First-principles data

Q: What does r²SCAN give for Fe3PdPt6 (P21/m)?
A: The unscreened plasma frequency is 4.27 eV, the rms band velocity at the Fermi level is 4.01 ×10⁵ m/s, the ρλ is 13.7 ×10⁻¹⁶ Ω m², the plasma frequency along the direction where it is lowest is 3.77 eV, the largest intraband plasma frequency is 4.52 eV and the best-axis ρλ is 11.0 ×10⁻¹⁶ Ω m².

Q: What does r²SCAN give for MgAu4Zn2Sn (R-3m)?
A: The volume per atom is 18.1 Å^3/atom.